When GeS2 [Ibam] (+2.4% biaxial strain in the (001) plane) is calculated with HSE06+D3(BJ), the theoretical direct band gap is 3.288 eV.